Calculated properties

compound	symmetry	case	theory	remark	phonon-limited basal-plane resistivity at 300 K [μΩ-cm]	c-axis ρe-ph at 300 K [μΩ-cm]	electron-phonon coupling constant λ	electron mean free path at 300 K [nm]	expt.
Hf4GeSi	I422, no. 97	-	DFT-r2SCAN	-	35.81	14.45	0.297	9.534	-
Zr4AuSnC2	P-6m2, no. 187	-	DFT-r2SCAN	-	44.49	131.2	0.813	3.264	-
Mg2AuSn	P4/mmm, no. 123	-	DFT-r2SCAN	-	8.010	11.51	0.588	9.916	-
WPtNi	I4mm, no. 107	-	DFT-r2SCAN	-	14.44	22.78	0.449	5.045	-
Ba2SrCaCu	P4/mmm, no. 123	with the lattice vectors of Ba2SrCaAg	DFT-r2SCAN	-	38.48	44.08	0.181	10.72	-
Y2AsTe	R-3m	-	DFT-r2SCAN	-	21.34	40.25	0.303	8.376	-
Hf4RhGa	P4/mmm, no. 123	-	DFT-r2SCAN	-	19.55	49.09	0.387	6.086	-
ScTiRh	P-62m, no. 189	-	DFT-PBEsol	doubtful	223.9	87.97	1.039	1.088	-
Rh	P63/mmc, no. 194	-	DFT-r2SCAN	-	8.252	7.449	0.453	5.682	Rh (Fm-3m): resistivity = 4.35 μΩ cm (conductivity, rounded to integer), electron–phonon coupling constant = 0.27 (empirical, from tunnelling, Tc and specific heat); Rh (fcc, Fm-3m): resistivity = 4.7 μΩ cm (293 K)
BeCu2	I4/mmm	-	DFT-r2SCAN	-	3.729	5.187	0.270	18.36	-
AlB2-type YB2	-	-	DFT-PBEsol	-	11.96	14.44	0.375	10.18	resistivity = 39 μΩ cm (AlB2 type, single crystal, in the basal plane), resistivity = 39 μΩ cm (298 K)
In3P2As	P-3m1, no. 164	+1% strain applied along the [0001] axis	DFT-PBEsol	-	30.52	30.71	0.909	3.896	-
ZrNiSi2	P4/nmm	-	DFT-r2SCAN	-	21.66	39.76	0.318	6.255	-
TaPdGe2	P4/nmm, no. 129	-	DFT-r2SCAN	-	52.54	132.7	0.586	4.308	-
Zn3AlO4	I-42m, no. 121	-	DFT-PBEsol	-	27.18	28.28	0.377	9.714	-
Ti6PtAs2	P-62m	-	DFT-r2SCAN	-	103.8	26.00	0.423	3.241	-